When Y2MnCuSi4 [Amm2, orthorhombic] is calculated with r²SCAN, the net spin moment is 0.3 μ_B/atom.

We ran r²SCAN on HgPb3Se2Te2 [Cmmm] and found that its cell volume per atom is 31 Å³/atom.

We ran LAK on HfMnPtRh [F-43m, cubic] and found that its net spin moment is 1.3 μ_B/atom.

We ran EAM (force field) on Pt4Cu5Al3 [P3m1, trigonal] and found that its cell volume per atom is 13 Å³/atom.